Simulation summary

rev-vdW-DF2 gives MnPS₃ (C2/m) (remark: not the ground state) an average spacing between adjacent layers of 6.394 Å.
PBE+D3(BJ) gives VSnS2Se2 (C2/m) an average spacing between adjacent layers of 5.643 Å.
PBE+D3(BJ) predicts that Ta₂PdS₄Se₂ (C2/m) has an average spacing between adjacent layers of 5.791 Å.
PBE+D3(BJ) predicts that SnGeSb4Te8 (Cm) has an average spacing between adjacent layers of 13.64 Å.
rev-vdW-DF2 gives MoWO₆ (Pm) an average spacing between adjacent layers of 7.089 Å.
PBE+D3(BJ) gives ReMoS₂Te₂ (Cm) an average spacing between adjacent layers of 6.372 Å.
PBE+D3(BJ) gives SnHfS₃Se (Cm) an average spacing between adjacent layers of 5.857 Å.
PBE+D3(BJ) gives SnNbS₂Se₂ (Cm) an average spacing between adjacent layers of 5.714 Å.